DFT results

- isolated Al adatom on clean β-Mo2N(001), unreacted with the surface: r2SCAN+rVV10 (remark: this method missed its lab check; the slab's magnetism may be an artefact) binding energy against the free atom (positive if bound) 4.07 eV
- bare Mo(110), inhibitor layer of hexanethiol (bound by HexSH → C6H13* + S* + ½ H2), 1.54 nm² cell: RPBE//r2SCAN+rVV10 (remark: r2SCAN+rVV10 missed its lab check on layers' densities and losses; the first product reacted further; this form may be reached only by further steps) reaction energy per added molecule (from 0 to 0.7 per nm²) -2.79 eV, reaction energy per added molecule (from 0.7 to 1.3 per nm²) -2.77 eV, reaction energy per added molecule (from 1.3 to 2 per nm²) -2.38 eV, reaction energy per added molecule (from 2 to 2.6 per nm²) -1.77 eV, reaction energy per added molecule (from 2.6 to 3.3 per nm²) -1.90 eV
- glassy InGaZnO4, O atom (neighbours Zn at 1.94 Å (which has 5 O), Zn at 2.00 Å (4 O), In at 2.06 Å (5 O), Zn at 2.20 Å (6 O); 3.27 Å from the defect) at an O vacancy holding one H (charge -1; as H on metal; the missing O was bonded to 3 In and 1 Ga; nearest metals In at 2.1 Å, In at 2.3 Å, Ga at 2.4 Å, In at 2.6 Å and Ga at 3.7 Å): r2SCAN meta-GGA (remark: not checked against measurements; a learned potential made the glass; metals trap two of the electrons, and in HSE06 such forms are almost never as stable as charge +1; without the cell's charged background, about 0.2 eV higher per unit of positive charge; with the core hole its sign may differ) initial-state O 1s binding-energy shift (relative to its element's mean in the defect-free film) -0.59 eV, initial-state O 1s binding-energy shift (relative to the same atom without the defect) -0.96 eV
- rutile tin(IV) oxide, V(Sn) center, charge -2, spin 1, about Ci symmetry, nucleus: Sn with 6 O at 2.04 to 2.07 Å, 3.96 Å from the atom with the most spin, mean of 2 alike: DD-PBE0 on HSE06 geometries (remark: this charge is never the stable one) net spin on the atom (in its Voronoi cell) 0.000 electrons
- Si(100)-(2×1), with one F on each dimer atom, etch step (*Si)2(*SiF)Si• + IF5(g) → (*Si)2(*SiF)SiF + IF4(g) (the dangling bond taking F from IF5), 1.18 nm² cell: r2SCAN+rVV10 zero-point correction to the activation barrier (from the adsorbed state) -0.04 eV, zero-point correction to the transition-state energy (relative to the separated reactants) -0.02 eV, zero-point correction to the adsorption energy before reaction 0.02 eV, zero-point correction to the reaction energy (from the separated reactants to the separated products) -0.03 eV
- a-HfO2 with an OH site density of 6.7 sites/nm², bis(ethylcyclopentadienyl)ruthenium adsorbed on a full inhibitor layer of (dimethylamino)trimethylsilane (bound by SiMe3(NMe2) + H* → SiC3H9* + C2H7N; 2.5 per nm²), 1.19 nm² cell, gas at 10 Pa: transition-state theory on r2SCAN+rVV10 (remark: not checked against measurements; one patch of a glass that a learned potential made; with estimated vibrations) log10 of the equilibrium fractional coverage by the intact molecule, ignoring reactions (250 °C) -6.6
- a-SiOCN containing 11 at.% H (Si40O40N18C10H14 cell), one H2 molecule, at one cell's lowest site, centred 2.95 Å from the nearest atom of the undisturbed glass, closest contact H to H 2.84 Å: PBE0-D3(BJ) on r2SCAN+rVV10 geometries (remark: not checked against measurements; the glass is a bond-switching model) solution energy (from the free gas, negative if bound) -0.16 eV
- TiO2 (rutile), (101) film clamped to the lattice of MoO2, space group P1, the ideal rutile cell's axes: PBEsol on r2SCAN+rVV10 geometries (remark: not checked against measurements) mean Born effective charge of Ti along a 5.22 e, mean Born effective charge of Ti along b 5.54 e, mean Born effective charge of Ti along c 7.42 e, mean Born effective charge of O along a -2.61 e, mean Born effective charge of O along b -2.77 e, mean Born effective charge of O along c -3.71 e
- gaseous ZnEt(NEtMe), name: ethyl(ethylmethylamido)zinc: binary-encounter-Bethe (BEB) theory on Hartree-Fock orbitals with an ωB97M-V threshold (remark: not checked against measurements) total electron-impact ionization cross section at 50 eV 17.7 Å², total electron-impact ionization cross section at 70 eV 18.9 Å², total electron-impact ionization cross section at 100 eV 18.6 Å², total electron-impact ionization cross section at 200 eV 15.1 Å², total electron-impact ionization cross section at 500 eV 9.17 Å², total electron-impact ionization cross section at 1000 eV 5.68 Å²
- alpha-quartz silicon(IV) oxide (space group P3_221, trigonal), V(O)–As(Si) complex, net spin 1 μB at charge 0 and 0 μB at charge -1: r2SCAN meta-GGA (remark: such values missed their lab check) emission width at 0 K (hole capture at charge -1) 0.60 eV
- Ca-substituted m-phase Hf0.5Zr0.5O2 (P21/c) with a Ca cation fraction of 3.12% and a compensating O-vacancy fraction of 1.56%, stress-free, one quasi-random Zr16Hf15CaO63 cell: r2SCAN meta-GGA (remark: not checked against measurements) energy relative to the polar Pca21 phase -48.5 meV per formula unit
- molecular O2 interstitial defect in amorphous InZnO (In/Zn = 2/1), at a site beside a void where it rests at charge 0 as a triplet O2 molecule, with O bonded to no metal, and O bonded to no metal: r2SCAN meta-GGA (remark: a learned potential made the glass; not checked against measurements, and a related check on crystals missed; one site in one model) transition level below conduction band (0/-2) 0.53 eV, transition level below conduction band (0/-1) 0.67 eV, transition level below conduction band (-1/-2) 0.39 eV
- reaction of [Cu(H2O)4]⁺ with C7H5N2⁻ in water yielding dissolved [Cu(C7H6N2)(OH)] plus 3 H2O, ligand, in any protonation state: benzimidazole: ωB97M-V/SMD//B3LYP-D4 with 12 explicit outer waters plus a DLPNO-CCSD(T) correction found without them (remark: the same calculation in ωB97M-V/SMD missed its lab check; the method's mean absolute error on like measurements is 2.3 log units) log10 of the binding constant at 25 °C 13.0
- the reaction SiI2N(C(CH3)(NCH(CH3)2))(CH(CH3)2)* → SiIN(C(CH3)(NCH(CH3)2))(CH(CH3)2)* + I* on Ni/Si-terminated NiSi(111): rev-vdW-DF2 (remark: the saddle has no imaginary mode on a rigid slab; close to its periodic image, so may depend on the cell's size) Si-I distance in the transition state (breaking bond) 3.75 Å, net Bader charge on the adsorbate in the transition state -0.54 e, zero-point correction to the forward barrier -0.01 eV
- cubic diamond (carbon), B(i) center, charge +1, Cs but nearly C2v symmetry, local vibrational mode: the highest of 2, mainly a stretch of C-B: RPBE at r2SCAN's lattice (remark: the structure may be metastable in r2SCAN) harmonic wavenumber 1797 cm-1
- Ir (space group Fm-3m), jump of one solute Pd atom into a neighboring Ir vacancy, 2.72 Å jump with fractional vector 0, 0.5, 0.5: RPBE (remark: not checked against measurements) energy barrier 1.47 eV
- α-trisilicon tetranitride, Bi(Si) center, on the 6c site with 4 N neighbours at a mean 1.74 Å: DD-RSH-CAM distance from the Bi atom to its nearest neighbour, N (charge -5) 2.40 Å, displacement of the Bi atom from the lattice site (charge -5) 1.94 Å
- single-layer SnS with the SnS structure, at -1% biaxial strain, relaxed from a polar start: r2SCAN+rVV10 (remark: not checked against measurements) shortest Sn-S distance (Sn with 5 neighbors) 2.57 Å, longest Sn-S distance (Sn with 5 neighbors) 3.25 Å
- As-doped Si3Ge (P-4m2, 0.694% of Si sites substituted, 2.5×10²⁰ cm⁻³), ordered alloy, periodic array of neutral dopants, site beside 2 Si and 2 Ge, at the undoped r2SCAN lattice, site symmetry mm2, no spin-orbit coupling: TASK on r2SCAN geometries (remark: not checked against measurements; another form is close in energy, and other methods may prefer it) shift of the valence band edge on doping (aligned at the host's cores) -0.016 eV, spectral weight kept by the valence band edge 99 %, share of the valence band edge on As 0.4 %, shift of the conduction band edge on doping (aligned at the host's cores) -0.032 eV, spectral weight kept by the conduction band edge 100 %, share of the conduction band edge on As 0.8 %
- amorphous In-Ga-Zn oxide (In:Ga:Zn = 2:1:3), 24 In atoms, defect-free, quenched sample 2: r2SCAN meta-GGA (remark: such values missed their lab check, which had only other elements; a learned potential made the glass) mean size of the quadrupole coupling C_Q of ¹¹⁵In (over all) 226 MHz, mean size of the quadrupole coupling C_Q of ¹¹⁵In (over the 15 bonded to 5 O) 231 MHz, mean size of the quadrupole coupling C_Q of ¹¹⁵In (over the 8 bonded to 6 O) 216 MHz
- N at the Σ11 (113)[1-10] symmetric tilt grain boundary in fcc Cu, interstitial, 3.14 solute atoms per nm²: PBEsol + Landauer transport (remark: the same calculation in r2SCAN missed its lab check on pure metals' clean boundaries; may not be converged) specific resistance added to the clean boundary's 0.385 fΩ m², specific resistance 0.450 fΩ m², mean electron reflection probability 33.8 %, Landauer conductance per area 0.7515 ×10¹⁵ S/m²
- Br⁻ production by DEA to gas-phase COBr with CO as the neutral fragment: PBE0-D3(BJ)//ωB97X-D3(BJ) (remark: not checked against measurements) thermochemical threshold energy at 0 K -3.05 eV
- gaseous Co(CO)(NO)(N2), name: carbonyl(dinitrogen)(nitrosyl)cobalt: ωB97M-V//ωB97X-D3(BJ) (remark: spin-contaminated) Co 3d share of the extra electron's orbital in the relaxed anion 38 %, N 2p share of the extra electron's orbital in the relaxed anion 34 %, C 2p share of the extra electron's orbital in the relaxed anion 14 %, O 2p share of the extra electron's orbital in the relaxed anion 7 %, share of the extra electron's orbital in the relaxed anion that lies outside the free atoms' occupied shells 7 %, root-mean-square radius of the extra electron's orbital in the relaxed anion 1.9 Å
- gas-phase reaction LaMe3 → LaMe2 + Me: a collision-limit estimate on PBE0-D3(BJ) (remark: not checked against measurements) log10 of an upper bound on the high-pressure rate constant in s⁻¹ (200 °C) -10.5, log10 of an upper bound on the high-pressure rate constant in s⁻¹ (300 °C) -5.6, log10 of an upper bound on the high-pressure rate constant in s⁻¹ (400 °C) -2.2
- isolated system of one neutral titanium atom and one neutral technetium atom, lowest electronic state found, head-on collision, by centre-of-mass energy: scalar-relativistic MP2 (remark: not checked against measurements; less sure, as one determinant describes the pair poorly; far from CCSD(T), as second order isn't enough) distance of closest approach (at 1 eV) 1.416 Å, distance of closest approach (at 3 eV) 1.387 Å, distance of closest approach (at 10 eV) 1.313 Å
- an isolated pair of neutral La and W atoms, lowest electronic state found, spin-unrestricted: scalar-relativistic r2SCAN expectation value of S² (1.5 Å apart) 0.75, expectation value of S² (1.6 Å apart) 0.75, expectation value of S² (1.8 Å apart) 1.51, expectation value of S² (2 Å apart) 1.77, expectation value of S² (2.2 Å apart) 3.90
- the reaction CCHCHCHC(C)CHC* → CCHC(C)CHCHCC* + H* on Ru(0001): RPBE//rev-vdW-DF2 activation barrier from the adsorbed reactant 1.35 eV
- the aqueous cleavage of the Hf-O bond of HfF3-OSi(OH)3 (a cluster model of a silicate of Hf) by acid hydrolysis with H3O⁺, 3 further explicit waters, etchant at 1 mol/L, hydrolysis: ωB97M-V/SMD//B3LYP-D4 (remark: this method missed its lab check; includes the metal's uptake of water; the metal may hold too few waters; forms with a further bridge, which can be much lower, were left out) electronic energy of the reactant complex relative to the separated reactants -134.9 kJ/mol, electronic energy of the transition state relative to the separated reactants (Hf-O breaks) -111.8 kJ/mol, electronic energy of the product complex relative to the separated reactants -133.1 kJ/mol
- vacancy-compensated Lu-doped ZrO2 in the antipolar Pbca structure, 18.8% Lu on cation sites, 4.69% V_O on O sites, stress-free, one quasi-random Zr26Lu6O61 cell: r2SCAN+rVV10 (remark: a more distorted form of the stress-free antipolar phase is lower) effective coordination number of Lu 6.3, mean bond length of Lu 2.230 Å, effective coordination number of Zr 6.6, mean bond length of Zr 2.140 Å, effective coordination number of O 3.4, mean bond length of O 2.154 Å
- amorphous In-Ga-Zn-O (In:Ga:Zn = 2:3:1), H atom (neighbours Ga at 1.57 Å (which has 3 O); nearest O at 2.49 and 2.64 Å) at an O vacancy holding one H (charge 0; as H on metal; the missing O was bonded to 1 In and 2 Ga; nearest metals In at 2.0 Å, Zn at 2.2 Å, In at 3.1 Å, Ga at 3.2 Å and Ga at 3.2 Å): LAK on r2SCAN geometries (remark: not checked against measurements; a learned potential made the glass; this form is never the stable one in HSE06) isotropic ¹H hyperfine coupling 3.7 MHz, principal ¹H hyperfine value (smallest in size) 2.9 MHz, principal ¹H hyperfine value (middle in size) 3.1 MHz, principal ¹H hyperfine value (largest in size) 5.1 MHz
- zinc monoxide, V(Zn)–Al(Zn) complex, charge 0, spin 1/2, about C1 symmetry, nucleus: Zn with 4 O at 1.93 to 2.00 Å, 2.0 Å from the atom with the most spin: r2SCAN on HSE06 geometries quadrupole coupling eQVzz/h of ⁶⁷Zn 14.6 MHz, net spin on the atom (in its Voronoi cell) 0.009 electrons
- gaseous SrI, name: strontium monoiodide: binary-encounter-Bethe (BEB) theory on Hartree-Fock orbitals with an ωB97M-V threshold (remark: not checked against measurements) peak total electron-impact ionization cross section 12.0 Å², electron energy at the peak of the ionization cross section 38 eV